| formula | symmetry | method | result |
|---|---|---|---|
| barium platinum tin arsenide (BaPt2SnAs) | P21/m | DFT-r2SCAN | principal EFG component Vzz at the As site -9.98 ×10²¹ V/m²; EFG asymmetry parameter η at the As site 0.33; As quadrupolar coupling magnitude 75.0 MHz; highest zero-field quadrupole resonance frequency of the As nuclei 38.2 MHz |
| MgHf3Zn4 intermetallic | Pmmm | DFT-r2SCAN | principal EFG component Vzz at the Mg site 1.45 ×10²¹ V/m²; EFG asymmetry parameter η at the Mg site 0.23; Mg quadrupolar coupling magnitude 6.96 MHz; highest zero-field quadrupole resonance frequency of the Mg nuclei 2.07 MHz |
| zirconium aluminum carbide (Zr4AlC3) | P63/mmc | DFT-r2SCAN | principal EFG component Vzz at the Al site -5.16 ×10²¹ V/m²; EFG asymmetry parameter η at the Al site 0.00; Al quadrupolar coupling magnitude 18.3 MHz; highest zero-field quadrupole resonance frequency of the Al nuclei 5.49 MHz |
| MgRhCu2 | P4/mmm | DFT-r2SCAN | principal EFG component Vzz at the Mg site 1.33 ×10²¹ V/m²; EFG asymmetry parameter η at the Mg site 0.00; Mg quadrupolar coupling magnitude 6.42 MHz; highest zero-field quadrupole resonance frequency of the Mg nuclei 1.93 MHz; principal EFG component Vzz at the Rh site -3.78 ×10²¹ V/m²; EFG asymmetry parameter η at the Rh site 0.00 |
| potassium uranium tin oxide (K2USnO6) | Fm-3m | DFT-r2SCAN | principal EFG component Vzz at the K site 0.00 ×10²¹ V/m²; principal EFG component Vzz at the U site 0.00 ×10²¹ V/m²; principal EFG component Vzz at the Sn site 0.00 ×10²¹ V/m²; principal EFG component Vzz at the O site 6.72 ×10²¹ V/m²; EFG asymmetry parameter η at the O site 0.00; O quadrupolar coupling magnitude 4.16 MHz |
| scandium rhodium telluride (Sc4RhTe) | Pnma | DFT-r2SCAN | principal EFG component Vzz at the Rh site 9.81 ×10²¹ V/m²; EFG asymmetry parameter η at the Rh site 0.19; principal EFG component Vzz at the Te site -8.24 ×10²¹ V/m²; EFG asymmetry parameter η at the Te site 0.62 |
| Y2SiBr2 | P-3m1 | r²SCAN+rVV10 | principal EFG component Vzz at the Y site 1.08 ×10²¹ V/m²; EFG asymmetry parameter η at the Y site 0.00; principal EFG component Vzz at the Si site -0.30 ×10²¹ V/m²; EFG asymmetry parameter η at the Si site 0.00; principal EFG component Vzz at the Br site -1.89 ×10²¹ V/m²; EFG asymmetry parameter η at the Br site 0.00 |
| francium barium niobium sulfide (FrBaNbS4) | P21/m | r²SCAN+rVV10 | principal EFG component Vzz at the Nb site -4.35 ×10²¹ V/m²; EFG asymmetry parameter η at the Nb site 0.47; Nb quadrupolar coupling magnitude 33.7 MHz; highest zero-field quadrupole resonance frequency of the Nb nuclei 5.51 MHz |
| cerium ytterbium aluminum oxide (CeYbAl2O6) | Imm2 | r²SCAN+U | principal EFG component Vzz at the Al site -0.27 ×10²¹ V/m²; EFG asymmetry parameter η at the Al site 0.99; Al quadrupolar coupling magnitude 0.948 MHz; highest zero-field quadrupole resonance frequency of the Al nuclei 0.251 MHz |
| copper scandium tin telluride (CuScSnTe3) | Cmcm | r²SCAN+rVV10 | principal EFG component Vzz at the Cu site 0.58 ×10²¹ V/m²; EFG asymmetry parameter η at the Cu site 0.46; Cu quadrupolar coupling magnitude 3.11 MHz; highest zero-field quadrupole resonance frequency of the Cu nuclei 1.61 MHz; principal EFG component Vzz at the Sc site -1.37 ×10²¹ V/m²; EFG asymmetry parameter η at the Sc site 0.25 |
| francium lithium manganese selenide (FrLiMnSe2) | I-4m2 | r²SCAN+rVV10 | principal EFG component Vzz at the Mn site 2.36 ×10²¹ V/m²; EFG asymmetry parameter η at the Mn site 0.00; Mn quadrupolar coupling magnitude 18.8 MHz; highest zero-field quadrupole resonance frequency of the Mn nuclei 5.64 MHz; principal EFG component Vzz at the Se site 7.27 ×10²¹ V/m²; EFG asymmetry parameter η at the Se site 0.70 |
| Pd4Pt3Ag2 intermetallic | C2/m | DFT-r2SCAN | principal EFG component Vzz at the Ag site 2.29 ×10²¹ V/m²; EFG asymmetry parameter η at the Ag site 0.06 |